Density: theory against experiment

UO2(OH)2 (Cmce). Calculations give 6.711 g/cm³ with r2SCAN and 6.87 g/cm³ with r2SCAN+rVV10. Experiment gives 6.73 g/cm³ (α).

orthorhombic BeSiN2 (Pna21). Calculations give 3.26 g/cm³ with HSE06, 3.21 g/cm³ with optB86b-vdW, 3.26 g/cm³ with SCAN, 3.34 g/cm³ with HSE06+D3, 3.25 g/cm³ with r2SCAN+rVV10, 3.186 g/cm³ with PBE, 3.24 g/cm³ with r2SCAN and 3.236 g/cm³ with PBEsol. In the lab it is 3.24 g/cm³ (298 K, X-ray).

ClF3 (Pnma). Calculations give 2.58 g/cm³ with r2SCAN and 2.78 g/cm³ with r2SCAN+rVV10. Experiment gives 2.53 g/cm³ (solid, 153 K).

Ti(NO3)4 (P21/c). Calculations give 2.18 g/cm³ with HSE06+D3 and 2.37 g/cm³ with r2SCAN+rVV10. Measurements give 2.16 g/cm³.